DFT results

Q: What does r2SCAN+rVV10 shifted to the HSE06 gap give for ordered Na₁.₅Li₀.₅ThSe₃ (No. 12)?
A: The threshold energy for direct absorption of 1 per micrometer is 3.43 eV, the calculated absorption threshold measured from the band-gap energy is 0.32 eV, the threshold energy for direct absorption of 10 per micrometer is 3.68 eV, the α_dir(589 nm) is 0.00 per μm and the ideal solar cell efficiency η (thickness L = 0.5 μm, direct absorption) is 1.6 %.

Q: What does r2SCAN shifted to the HSE06 gap give for TiCsON (No. 29)?
A: The threshold energy for direct absorption of 1 per micrometer is 4.04 eV, the calculated absorption threshold measured from the band-gap energy is 0.43 eV, the threshold energy for direct absorption of 10 per micrometer is 4.39 eV, the α_dir(589 nm) is 0.00 per μm and the ideal solar cell efficiency η (thickness L = 0.5 μm, direct absorption) is 0.1 %.

Q: What does r2SCAN+rVV10 shifted to the HSE06 gap give for ZrAgRbCl₆ (No. 163)?
A: The threshold energy for direct absorption of 1 per micrometer is 3.84 eV, the calculated absorption threshold measured from the band-gap energy is 0.00 eV, the threshold energy for direct absorption of 10 per micrometer is 3.96 eV, the α_dir(589 nm) is 0.00 per μm and the ideal solar cell efficiency η (thickness L = 0.5 μm, direct absorption) is 0.2 %.

Q: What does r2SCAN+U shifted to the HSE06 gap give for Zr₂MnNaF₁₁ (No. 12)?
A: The threshold energy for direct absorption of 1 per micrometer is 6.03 eV, the calculated absorption threshold measured from the band-gap energy is 0.45 eV, the threshold energy for direct absorption of 10 per micrometer is 7.18 eV, the α_dir(589 nm) is 0.00 per μm and the ideal solar cell efficiency η (thickness L = 0.5 μm, direct absorption) is 0.0 %.